Computed values

PBE+D3(BJ) predicts that Mg2BrCl3 (space group Cm) has a mean nearest-neighbour (NN) distance of bromine for a coordination number of 3 of 2.642 angstrom and a mean nearest-neighbour (NN) distance of chlorine for a coordination number of 3 of 2.511 angstrom.